Simulation summary

According to MACE-MPA-0 (machine-learned potential), SrCaCdAsSb (Cmc21) (+1% uniaxial strain along [100]) has a strain energy Es of 0.553 meV/atom and a uniaxial stress σ (positive in tension) of 0.599 GPa.